First-principles data

HgZnSSe in P3m1, -0.8% biaxial strain in the (0001) plane by Stillinger-Weber (force field) (remark: without LO-TO splitting) → highest phonon wavenumber at q = 0 (without LO–TO splitting) 428 cm^-1
WSiO4 in I-4m2 by PBE (remark: doubtful) → m<sub>e</sub>* 1.74 m_e
BeSe in P42/mnm by revTPSS → energy difference ΔE with respect to the wurtzite phase 56.07 meV atom⁻¹
Sc5BN6 in P3m1 by rSCAN → m<sub>e</sub>* 0.33 m_e